Simulation summary

PBEsol predicts that tetragonal RhNi3Al4 in P4/mmm, no. 123 has a lowest q = 0 optical phonon frequency ν_opt (minus sign if imaginary) of 108.3 cm⁻¹.
r2SCAN predicts that the (11-20) surface of Ca4La in R-3m (5.7 Å film) has a mean nearest-neighbour (NN) spacing of 3.653 Å, a film thickness measured between the outermost atomic centers of 3.798 Å and a closest atom–atom distance of 2.873 Å.
r2SCAN+D3(BJ)-ATM gives a substitutional zinc impurity at the gallium site (Zn_Ga) (site 1 of 3) in monoclinic Ga3AlN3P in Pm, no. 6 (1/12 substitution) a substitution energy E_sub of 0.67 eV.
PBEsol predicts that a neutral indium-on-tin antisite (In_Sn) (next to 3 Ag, 3 In and 6 Sn) in trigonal Ag3In7Sn2 in P3m1, no. 156 (supercell of 36 atoms) has an electronic DOS in a window of about ±0.4 eV centered on the Fermi energy of 0.399 states/eV per atom.